Calculated properties

crystal, case, theory, pre-reaction highest occupied energy level of the slab with respect to vacuum [eV], "E_LUMO (slab, before reaction, vs. vacuum) [eV]", "Δμz per cell (TS − initial surface, z pointing out of the surface) [e Å]"
Cl/α-cristobalite SiO₂(101) at a coverage of 4.9 nm⁻², "etch step (*O)3SiCl + Cl2(g) → (*O)2SiCl2 + *OCl (Cl2 breaking the Si-O back bond), computational cell spanning 1.63 nm² in the surface plane", r2SCAN+rVV10, -8.57, -1.77, -0.06